Formula; System; Functional; Remark; Ru 3d5/2 core-level shift with respect to the substrate line [eV]
clean (110)-oriented RuAl surface; "surface Ru atom (bonded to 6 Al and 4 Ru, and to P of the adsorbate; 0.1 Å above the adsorbate-free surface's top heavy atom) beside intact adsorbed PH3, adsorbate coverage of 1.00 per nm²"; PBEsol ΔSCF on r2SCAN+rVV10 geometries; "its lab check passed, but had no case like this; at best metastable, as a reacted form is lower"; 0.24